Simulation summary

We ran HSE06 hybrid DFT on AuCoS₂ (space group R3̄m) and found that its formation energy is -0.47 eV/atom.
When Nb₃C (space group Immm) is calculated with SCAN+rVV10 (remark: doubtful: it includes the strain energy of another functional's geometry), the formation energy is -0.29 eV/atom.
When Sc2CF2 (space group R-3m) is calculated with r2SCAN+D3(BJ), the formation energy is -2.73 eV/atom.
When TaNb₂Mo (space group Immm) is calculated with PET-MAD-S 1.6 (machine-learned potential), the formation energy is -0.09 eV/atom.